Simulation summary

PBE0-D3(BJ) run on gaseous AlCl2(OAc) finished: dipole moment = 4.61 D, HOMO energy = -9.00 eV, calculated HOMO-LUMO gap = 7.70 eV, zero-point energy = 146.5 kJ/mol, standard entropy at 298 K = 389 J/(mol K), harmonic wavenumber of the strongest infrared band = 1555 cm-1
PBEsol ΔSCF on r²SCAN+rVV10 geometries run on surface of dried amorphous SiO2, with exposed Si atoms under strain and 1.4 free OH per square nanometre, surface O atom (bonded to H and Si; donating an H bond to O; 1.9 Å below the adsorbate-free surface's top heavy atom) beside reacted iPrOH (split into C3H7O (on Si) and H (on O)), coverage 0.69 per nm² (remark: its lab check passed, but had no case like this; one small patch, and a learned potential made the glass; the surface is metastable, as it has a lower form; other products may be lower) finished: core-level O 1s binding energy (from the vacuum level of the adsorbate-free surface, calibrated to one measured line) = 537.78 eV, core-level O 1s binding-energy shift (relative to the substrate's own line) = -0.39 eV
B2GP-PLYP-D3(BJ)//ωB97X-D3(BJ) run on gaseous Zr(NEtMe)4, name: tetrakis(ethylmethylamido)zirconium (TEMAZ) (remark: not checked against measurements; more diffuse functions might bind the anion more; the ion is at best metastable) finished: adiabatic electron affinity = -0.50 eV, anion vertical detachment energy = 0.02 eV
PBE0-D3(BJ)//ωB97X-D3(BJ) run on gas-phase dissociation TiCpBr3 → TiCpBr2 + Br (remark: not checked against measurements) finished: bond dissociation energy at 0 K = 2.92 eV
scalar-relativistic MP2 run on isolated neutral Mg–Sb atom pair, lowest electronic state found, relative to the separate atoms (remark: not checked against measurements) finished: interaction energy (0.6 Å apart) = 679.9 eV, interaction energy (0.7 Å apart) = 424.2 eV, interaction energy (0.8 Å apart) = 267.7 eV, interaction energy (0.9 Å apart) = 166.8 eV, interaction energy (1 Å apart) = 105.7 eV, interaction energy (1.1 Å apart) = 68.95 eV
r²SCAN-D4//ωB97X-D3(BJ) run on gas-phase TiHCl2 fragmenting into TiHCl and atomic chlorine (remark: not checked against measurements) finished: bond dissociation energy at 0 K = 4.80 eV
PBEsol ΔSCF on r²SCAN+rVV10 geometries run on fully oxygen-covered TiN(111), with the O adatoms extending the N sublattice and a third of them carrying H, Al atom (in C5H14AlO; bonded to O and 2 C, and to O of the surface) of reacted AlMe2(OiPr) (turned into C5H14AlO (with H from the slab, on O)), coverage 1.08 per nm² (remark: not checked against measurements; an idealized termination; other products may be lower; the hole is probably overscreened in this small cell) finished: core-level Al 2p3/2 binding-energy shift (relative to Al bonded to O and 2 C in gaseous AlMe2(OiPr), after adding the adsorbate-free surface's work function) = -1.91 eV
RPBE//rev-vdW-DF2 run on CH3CH2CH2 adsorbed on N-terminated ε-TaN(10-11) (remark: the same calculation in rev-vdW-DF2 missed its lab check) finished: formation energy (against CH4(g) and H2(g)) = 1.80 eV
r²SCAN+rVV10 run on a rearranged form of amorphous InGaZnO4 with OH, after adsorbing 5.2 HCl per nm², 1.16 nm² cell (remark: a rebuilt layer, which a real surface needn't reach; one patch of a glass that a learned potential made) finished: mean Bader charge before the modification (surface Ga bonded to 1 Cl of the added atoms) = 1.92 e, mean Bader charge after the modification (surface Ga bonded to 1 Cl of the added atoms) = 1.89 e, mean length of the intact back bonds to O before the modification (surface Ga bonded to 1 Cl of the added atoms) = 1.864 Å, mean length of the intact back bonds to O after the modification (surface Ga bonded to 1 Cl of the added atoms) = 1.893 Å
hybrid DFT (HSE06) run on Sc/F co-substituted tetragonal Hf0.5Zr0.5O2 of space group P42/nmc, with Sc on 6.25% of cation sites and F on 3.12% of anion sites, stress-free, one quasi-random Hf15Zr15Sc2O62F2 cell (remark: the same calculation in r2SCAN+rVV10 missed its lab check; the cell is held, and may deform if free) finished: mean static permittivity (at fixed strain) = 61.5, lowest principal static permittivity (at fixed strain) = 18.7, middle principal static permittivity (at fixed strain) = 64.7, highest principal static permittivity (at fixed strain) = 101.0
ωB97X-D3(BJ) run on gaseous AlCl(OiPr)⁻, singlet, anion of: chloro(isopropoxo)aluminium finished: zero-point energy = 2.699 eV
r²SCAN+rVV10 run on initially clean Cu(110) after adsorption of 16.7 O atoms per nm², removal of one surface atom as CuO(g), 0.72 nm² cell (remark: not checked against measurements; a rebuilt layer, which a real surface needn't reach; an upper bound; r2SCAN+rVV10's magnetism here may be an artefact) finished: removal energy (at the easiest site found, with any ligands taken from the surface) = 5.69 eV